First-principles data

At the r2SCAN level, Mn2TaV(100) (No. 225) (spin-restricted) shows a surface energy of 3.94 J/m2.

At the r2SCAN level, BBiO3(111) (No. 9) shows a surface energy of 0.56 J/m2.

At the r2SCAN level, ordered W0.75Mo0.25(211) (No. 225) shows a surface energy of 3.57 J/m2.

At the r2SCAN level, AuCa2Cu9(10-10) (No. 187) shows a surface energy of 1.22 J/m2.

According to r2SCAN, AlIrTa(131) (No. 63) has a surface energy of 2.38 J/m2.

At the r2SCAN level, InTe2Y(0001) (No. 166) (remark: may be polar) shows a surface energy of 0.47 J/m2.

At the r2SCAN+rVV10 level, the (102) surface of Bi2Sb (I4/mmm) shows a surface energy of 0.41 J/m2.

According to r2SCAN, the (110) surface of Rb2BaHf4Ge3O16 (Cm) has a surface energy of 0.64 J/m2.

At the r2SCAN+rVV10 level, ordered KAl2Ge0.5Si0.5As(11-20) (No. 156) shows a surface energy of 0.67 J/m2.

According to r2SCAN+rVV10, ordered Cs2CdGe0.5Si0.5Te4(010) (No. 9) has a surface energy of 0.36 J/m2.

According to r2SCAN+U, the (001) surface of TiNb6V4O14 (C2/c) (remark: may be polar) has a surface energy of 2.10 J/m2.

According to r2SCAN, Al3Fe2Si(311) (No. 227) has a surface energy of 1.71 J/m2.

At the r2SCAN level, the (151) surface of Co5Pt (Cmmm) shows a surface energy of 2.32 J/m2.

According to r2SCAN, CaOS2Zn2(11-20) (No. 156) has a surface energy of 0.70 J/m2.

When CSi (hexagonal, P63mc) is measured, the mean surface energy is 3 J/m². According to r2SCAN, 4H-CSi(10-10) has a surface energy of 3.17 J/m2.

According to r2SCAN, the (112) surface of MnAg3 (Imma) has a surface energy of 1.18 J/m2.

At the r2SCAN level, the (130) surface of CaZn3O4 (Pmn21) shows a surface energy of 0.91 J/m2.

At the r2SCAN level, Mo3N4Ta3(001) (No. 38) shows a surface energy of 1.40 J/m2.

According to r2SCAN, the (100) surface of Ag2BeSiS4 (I-4) has a surface energy of 0.61 J/m2.

According to r2SCAN+rVV10, Pd2PoRb4SSe2(011) (No. 25) (remark: may be polar) has a surface energy of 0.34 J/m2.

At the r2SCAN level, Ga2GeN4Zn(001) (No. 26) (remark: may be polar) shows a surface energy of 2.49 J/m2.

According to r2SCAN, Ba3Ge2N6Na4(001) (No. 12) has a surface energy of 0.55 J/m2.

According to r2SCAN+rVV10, Ca2NNa2(01-14) (No. 164) has a surface energy of 0.47 J/m2.

According to r2SCAN, Ga12N14O2Zn5(100) (No. 6) (remark: may be polar) has a surface energy of 1.63 J/m2.